DFT results

A surface Co atom (bonded to 9 Co, and to Cl of the adsorbate; 0.1 Å above the adsorbate-free surface's top heavy atom; one of 5 alike) beside the adsorbed product of the step AlCl3 → AlCl2* + Cl* on pristine cobalt (0001) substrate (adsorbate coverage of 1.19 per nm²) was studied in PBEsol ΔSCF on r²SCAN+rVV10 geometries (remark: its lab check passed, but had no case like this; the product may have lower forms; about the mean of a spin-split line), where its XPS chemical shift of Co 2p3/2 from the substrate component equals -0.23 eV.